DFT results

Within PBEsol on rescaled r²SCAN geometries, interstitial P in AuAl2 (Fm-3m) (most stable site, P takes a site of Au and pushes that atom out, P next to 8 Al, host Au displaced off the lattice sites, P taken from PH3 with release of H2) (remark: not checked against measurements; the lowest interstitial has a host atom off its site, which may take a high barrier to reach; in the undisturbed crystal it would dissolve less, bind to vacancies more strongly and perhaps move faster) is found to have a solution energy E_sol excluding zero-point energy of 1.50 eV and a zero-point-corrected dissolution energy (zero-point term from r²SCAN) of 1.30 eV. a perovskite cell of 8 SrTiO3 units with co-substitution of 1 Sr by Ca and 1 Ti by Hf (one special quasirandom structure, stress-free, space group P1, pseudo-cubic axes ordered a ≤ b ≤ c) was studied in r²SCAN+rVV10 (remark: not checked against measurements; the perovskite cell's tilts and polarity may come from its cation order; omits the quantum motion that keeps real SrTiO3 non-polar; includes local shifts around the defects), where its mean Ti polar displacement ⟨u_a⟩ equals 0.057 angstrom, its mean Ti polar displacement ⟨u_b⟩ equals 0.044 angstrom and its average polar displacement of Ti along c equals 0.074 angstrom. CH3CH2I* → CH2CH2I* + H* on Ru(0001) precovered with 2.0 CH2CHCHCH2/nm² (slab area 1.02 × 10⁻¹⁴ cm² per cell) was studied in harmonic transition-state theory on optB88-vdW//rev-vdW-DF2 (remark: the same calculation in rev-vdW-DF2 missed its lab check on clean surfaces' barriers; the saddle is mainly another motion than the bond's breaking; further bonds break past the saddle), where its 200 °C forward rate constant, log10(k/s⁻¹) equals 11.0, its 300 °C forward rate constant, log10(k/s⁻¹) equals 11.2 and its 400 °C forward rate constant, log10(k/s⁻¹) equals 11.4. Within HSE06 ΔSCF on r²SCAN+rVV10 geometries, a C atom (in C8H19N2Ta; bonded to 2 H, N and C; one of 2 alike) of the adsorbed product of the step O-H* + O-Ta(NtBu)(NEt2)2* → (O)2Ta(NtBu)(NEt2)* + HNEt2 (earlier: Ta(NtBu)(NEt2)3 binds at O-H and loses NEt2 as HNEt2) on amorphous InGaZnO4 bearing 6.9 OH groups per square nanometer (adsorbed at a surface density of 0.86 × 10¹⁴ per cm²) (remark: its lab check passed, but had no case like this; one small patch, and a learned potential made the glass; the surface is metastable, as it has a lower form; the product may have lower forms) is found to have a C 1s core-level binding energy (CLBE, from the surface's pre-adsorption vacuum level, aligned to one measured peak) of 289.90 eV. Within r²SCAN ΔSCF on r²SCAN+rVV10 geometries, an O atom (bonded to Ru, and to La of the surface; one of 3 alike) of intact adsorbed RuO4 on clean hexagonal La2O3(0001) (adsorbed at a surface density of 0.83 × 10¹⁴ per cm²) (remark: its lab check passed, but had no case like this; the substrate's O line converged slowly; a little less sure, as it converged slowly) is found to have an O 1s chemical shift referenced to the substrate's own O 1s line of 1.91 eV and a final-state component of the O 1s CLS (referenced to the substrate line) of -1.26 eV. Within HSE06 on r²SCAN geometries, a Zn atom (neighbours O at 1.94, 1.94, 2.06, 2.14 and 2.35 Å; nearest metal Zn at 2.95 Å; 2.51 Å from the defect) at interstitial H (charge +1; as a hydroxyl; nearest metals Zn at 2.4 Å, Zn at 2.4 Å, Zn at 2.5 Å, Zn at 2.6 Å and Zn at 2.8 Å) in amorphous Ga-Zn oxide (Ga:Zn = 1:5) (remark: such values missed their lab check; a learned potential made the glass; includes a lasting rearrangement of the glass) is found to have a ⁶⁷Zn quadrupolar coupling constant C_Q of -26.1 MHz and an EFG asymmetry parameter η of 0.19. Within r²SCAN-D4/SMD//B3LYP-D4, the aqueous cleavage of the Si-Si bond of SiH(OH)-Si on an edge of a ten-atom silicon cage capped with H, as on a (100) face (a cluster model of silicon), by HF with H3O⁺ (associative reaction path, 1 M etchant as a preformed complex, 3 added explicit waters) (remark: this method missed its lab check) is found to have a ΔG‡ at 25 °C (maximum rise in G from the reactants or any prior minimum) of 102.6 kJ mol⁻¹ and a log10 of the pseudo-first-order Eyring rate constant per bond in s⁻¹ at 25 °C and 1 mol/L preassociated etchant of -5.2. Within PBEsol, magnesium substituted for silicon at the (113) twin boundary in C54-structured TiSi2 (one solute per 0.72 nm² of boundary, lattice parameters ordered a < b < c) (remark: not checked against measurements) is found to have a lowest segregation energy, referenced to a substitutional site in bulk TiSi2 (negative values favour segregation) of -1.57 eV. Within r²SCAN+rVV10, a C atom (in C2H5N; bonded to 3 H and N) of the adsorbed product of the step NMe2* → MeN=CH2* + H* (earlier: NMe2 is adsorbed alone) on clean Co(0001) (adsorbed at a surface density of 1.19 × 10¹⁴ per cm²) (remark: the product may have lower forms) is found to have a length of the shortest carbon–hydrogen bond of 1.09 angstrom, a distance from C to its farthest bonded H neighbor of 1.10 angstrom, a d_C-N of 1.46 angstrom and a vertical position with respect to the top non-H surface atom prior to adsorption of 2.8 angstrom. Within HSE06-D3(BJ)//r²SCAN+rVV10, a neutral P atom on N's site in H-covered (0001) surface of GaN (3/4 ML H, 1.05 nm² supercell) (remark: r2SCAN+rVV10 missed its lab check; includes a rearrangement of the surface) is found to have an E_seg(6→4), negative = favourable of -0.28 eV. Within LAK on r²SCAN geometries, an O atom (bonded to 2 In and 2 Zn; to 2 In and 3 Zn without the defect; 2.58 Å from the defect) at an O vacancy holding one H (charge -1; as H on metal; the missing O was bonded to 3 In and 1 Zn; nearest metals In at 2.0 Å, In at 2.0 Å, Zn at 2.3 Å, In at 2.5 Å and In at 3.7 Å) in amorphous In-Ga-Zn oxide (In:Ga:Zn = 5:1:3) (remark: such values missed their lab check; a learned potential made the glass; it may ionize in a larger cell; metals trap two of the electrons, and in HSE06 such forms are almost never as stable as charge +1) is found to have a ¹⁷O quadrupolar coupling constant C_Q of 1.87 MHz. Within BEEF-vdW on rev-vdW-DF2 geometries, an ordered monolayer of the aminosilane C16H37NSi (O-H* + R-SiMe2(NMe2) → O-SiMe2R* + HNMe2, R = dodecyl) on hydroxyl-covered m-HfO2(001) bearing 7.6 bridging OH/nm² (areal density 2.53 nm⁻², 2-molecule supercell) (remark: this kind of calculation missed its lab check; such changes were mostly too negative) is found to have a work function shift relative to the uncoated surface, from the vacuum potential step in the absence of band bending of -0.30 eV. Cl on C's site next to interstitial N in 4H-SiC (P63mc) (4H polytype, charge -1, spin 1/2, on the hexagonal site of C, about Cs symmetry) was studied in PBEsol on HSE06 geometries, where its net spin magnetization summed over all C sites equals 0.37 electrons, its net spin magnetization summed over all Cl sites equals 0.02 electrons, its net spin magnetization summed over all N sites equals 0.01 electrons and its net spin magnetization summed over all Si sites equals 0.61 electrons. Within DD-PBE0 on HSE06 geometries, the point defect Zn_i in diamond-cubic germanium (Fd-3m, no. 227) (at the measured lattice, charge +1, spin 1/2, about Td symmetry, nucleus: Ge with 4 Ge at 2.44 to 2.45 Å, 10.11 Å from the atom with the most spin, mean of 12 alike) (remark: probably depends on the cell's size) is found to have a Voronoi spin population of the atom of 0.005 electrons. Within RPBE//r²SCAN+rVV10, the reaction Si-H* + Al(OiPr)3 → Si-Al(OiPr)2* + iPrOH (ligand exchange on a hydrogen-ended surface) on Si(100)-2×1 slab with the dangling bond of every dimer atom saturated by one H (simulation box cross-sectional area: 1.18 nm2) (remark: not checked against measurements) is found to have a reactant E_ad (negative for exothermic adsorption) of 0.52 eV, a reaction energy with reactants and products at infinite separation of 0.88 eV, a reaction energy ΔE from non-interacting reactants to adsorbed products, desorption not included of 0.65 eV and an energy change on desorption of the product molecule (adsorbed → gas) of 0.23 eV. The Sc_Al-V_N complex in wurtzite aluminum nitride (P63mc, no. 186) (charge -2, spin 1/2, about C1 symmetry, nucleus: N with 4 Al at 1.85 to 1.98 Å, 3.55 Å from the atom with the most spin) was studied in r²SCAN on HSE06 geometries, where its ¹⁴N quadrupole coupling constant e²qQ/h equals -0.28 MHz and its Voronoi spin population of the atom equals 0.051 electrons.